Calculated properties

m-hafnium dioxide, native O interstitial, net magnetization 0 μB (q = 0), 1 μB (q = -1) by DD-r2SCAN (remark: one charge is never the lowest (negative U)) -> mass-weighted displacement ΔQ between the charge states (0/-1) 6.55 amu^½ Å, largest displacement of an atom between the charge states (0/-1) 1.01 Å